DFT results

Crystal & Case & Theory & Remark & Result \\
\hline
amorphous indium gallium zinc oxide with an atomic ratio of In:Ga:Zn = 2:1:2 & O atom (bonded to 2 In, 1 Ga and 1 Zn; 3.92 Å from the defect) at interstitial H (charge -1; as a hydroxyl; nearest metals Zn at 2.3 Å, In at 2.5 Å, Zn at 2.5 Å, In at 2.6 Å and Ga at 2.7 Å) & LAK on r2SCAN geometries & such values missed their lab check; a learned potential made the glass; it may ionize in a larger cell; metals trap two of the electrons, and in HSE06 such forms are almost never as stable as charge +1; includes a lasting rearrangement of the glass & ¹⁷O QCC (C_Q) -1.55 MHz \\
amorphous InGaZnO4 quenched at 270 K/ps & O atom (bonded to 1 In and 2 Ga; 3.12 Å from the defect) at interstitial H (charge -1; as H on metal; nearest metals Ga at 1.5 Å, Zn at 2.5 Å, In at 2.6 Å, Zn at 2.9 Å and In at 3.3 Å) & LAK on r2SCAN geometries & such values missed their lab check; a learned potential made the glass; usually not the lowest form at this charge & ¹⁷O QCC (C_Q) 5.09 MHz \\
gas-phase dissociative electron attachment e⁻ + VCl3(NHMe) → VCl3 + NHMe⁻ & - & PBE0-D3(BJ)//ωB97X-D3(BJ) & not checked against measurements & thermochemical threshold at 0 K 2.50 eV \\
polar o-ZrO2 with 6.25% of the cations replaced by Y and 1.56% of the O sites left vacant as compensation & (001) film, -2% biaxial strain, Zr30Y2O63 SQS cell, single domain, axis 1 = long axis, axis 3 ∥ P (fluorite reference) & r2SCAN+rVV10 & functionals disagree widely & clamped-ion contribution to the piezoelectric constant e33 0.65 C/m²; e33 − e33^(0), with e33^(0) the clamped-ion term -1.60 C/m² \\
beta-Si3N4 (0001) surface bearing 6.0 NH2 and 6.0 NH per nm² & 1.50 nm² surface cell & HSE06//r2SCAN+rVV10 & - & valence band maximum of the slab's upper half relative to vacuum -5.01 eV; lowest unoccupied state in the upper half of the slab, referenced to the vacuum level -0.63 eV \\
hydrogen interstitial (H_i) in a-In-Ga-Zn-O with In:Ga:Zn = 2:2:1 & averaged across samples & HSE06 + transition-state theory with r2SCAN prefactors & a learned potential made the glass; the activation energy is too high, to judge by measurements & common logarithm of the defect's diffusion coefficient in cm² s⁻¹, charge state +1, 100 °C -18.4; common logarithm of the defect's diffusion coefficient in cm² s⁻¹, charge state +1, 200 °C -14.8; common logarithm of the defect's diffusion coefficient in cm² s⁻¹, charge state +1, 300 °C -12.4; common logarithm of the defect's diffusion coefficient in cm² s⁻¹, charge state +1, 400 °C -10.8 \\
one Ni adatom on the clean monoclinic HfO2(-111) surface & not reacted with the substrate & HSE06+D3(BJ)//r2SCAN+rVV10 & the same calculation in r2SCAN+rVV10 missed its lab check; rests on an intact structure that is metastable against reacting with the surface & adsorption energy relative to the isolated gas-phase atom (positive = exothermic) 1.81 eV \\
clean Mo(110) & HfCl4 adsorbed on a full inhibitor layer of trimethoxy(propyl)silane (bound by Si(nPr)(OMe)3 → SiC5H13O2* + CH2O* + ½ H2; 2.0 per nm²), less one molecule per cell,, in-plane cell area 1.54 nm², pressure of the gas 10 Pa & transition-state theory on optB88-vdW//r2SCAN+rVV10 & not checked against measurements; it binds more strongly between the inhibitors; with estimated vibrations & common logarithm of the fraction of sites occupied by the intact molecule at equilibrium at 250 °C, disregarding reactions 0.0 \\
the reaction SiIOC(CH3)(CHC(CH3)(O))* → acac* + SiI* on Si-terminated MnP-type RhSi(011) (axes b < a < c) & acac: acetylacetonate & harmonic transition-state theory on r2SCAN+rVV10//rev-vdW-DF2 & the same calculation in rev-vdW-DF2 missed its lab check on barriers & 200 °C forward rate constant, log10(k/s⁻¹) -2.2; 300 °C forward rate constant, log10(k/s⁻¹) 0.8; 400 °C forward rate constant, log10(k/s⁻¹) 2.8; log10 of the backward rate constant in site⁻¹ s⁻¹ at 300 °C and unit coverages 9.9 \\
amorphous SiO2 film surface with an areal OH density of 4.1/nm² & reaction O-[C6H15Si]* + HfCl4 → O-HfCl3* + [C6H15Si]Cl at a full inhibitor layer of butyl(dimethylamino)dimethylsilane (bound by SiMe2(nBu)(NMe2) + H* → SiC6H15* + C2H7N; 2.1 per nm²), in-plane cell area 1.45 nm², pressure of the gas 10 Pa & transition-state theory on HSE06-D3(BJ)//r2SCAN+rVV10 & not checked against measurements; one patch of a glass that a learned potential made; the slab has a lower form; with estimated vibrations & log k (base 10, k in s⁻¹) for the surface reaction from the adsorbed state at 250 °C -8.0 \\
gas-phase dissociative electron attachment e⁻ + B(NMe2) → B + NMe2⁻ & - & CCSD(T)//ωB97X-D3(BJ) & not checked against measurements & thermochemical threshold at 0 K 4.62 eV \\
clean W(110) & tetrakis(dimethylamido)molybdenum adsorbed on a full inhibitor layer of acetylacetone (enol) (bound by Hacac → C5H7O2* + ½ H2; 2.7 per nm²), less one molecule per cell,, 1.48 nm² supercell & transition-state theory on optB88-vdW//r2SCAN+rVV10 & not checked against measurements; it binds more strongly between the inhibitors; its electronic state is in doubt; rates may be too high at low temperature; with estimated vibrations & Arrhenius activation energy E_a,des for desorption of the intact molecule, T = 250 °C 1.15 eV; lg(k_des/s⁻¹), molecular desorption, T = 150 °C 4.9; lg(k_des/s⁻¹), molecular desorption, T = 250 °C 7.6; lg(k_des/s⁻¹), molecular desorption, T = 350 °C 9.3 \\